crystal; functional; theoretical smallest direct gap [eV]; theoretical band-gap energy (incl. SOC) [eV]
cubic carnegieite NaAlSiO4; HSE06; 6.36; 6.31